DFT results

Ge₅SnS₅Se (space group Pm, monoclinic) / DFT (PBEsol) / ⟨dNN⟩ (Ge site, 6-fold coordination) 2.724 Å
Mg₂Ge₂S₃Se (space group C2/m, monoclinic) / DFT (PBEsol) / ⟨dNN⟩ (Ge site, 6-fold coordination) 2.719 Å
Ge₄Sn₂Te₃Se₃ (space group C2/m, monoclinic) / DFT (r2SCAN) / ⟨dNN⟩ (Ge site, 6-fold coordination) 2.995 Å
Ge3SeSTe (space group C2/c) / DFT (r2SCAN) / ⟨dNN⟩ (Ge site, 6-fold coordination) 2.847 Å
GeSnSTe (space group P2/m, monoclinic) / DFT (r2SCAN) / ⟨dNN⟩ (Ge site, 6-fold coordination) 2.952 Å
Ge₇S₅Se₂ (space group C2/m, monoclinic) / DFT (r2SCAN) / ⟨dNN⟩ (Ge site, 6-fold coordination) 2.736 Å
Ge₈S₅SeTe₂ (space group P2/m, monoclinic) / DFT (r2SCAN) / ⟨dNN⟩ (Ge site, 6-fold coordination) 2.806 Å
GeSSe (space group Pm, monoclinic) / r²SCAN+rVV10 / ⟨dNN⟩ (Ge site, 6-fold coordination) 2.482 Å